Simulation summary

| crystal | symmetry | system | method | remark | result |
|---|---|---|---|---|---|
| CuBe | Pm$\bar{3}$m | shear plane (110), shear direction [001], remaining stresses zero | DFT (r2SCAN) | not checked against measurements; approximate; only a few wavevectors were tested | Cauchy stress at the first lattice instability (soft-phonon type) 14.8 GPa; shear strain (engineering) at the first loss of stability 13.1 % |
| TiSi2 | Fddd | C54 structure, axes b < a < c, in compression along [100], other stresses relaxed | DFT (r2SCAN) | not checked against measurements; approximate; only a few wavevectors were tested | Cauchy stress at the first lattice instability (soft-phonon type) 62.3 GPa; engineering compression strain at which the crystal first becomes unstable 11.9 % |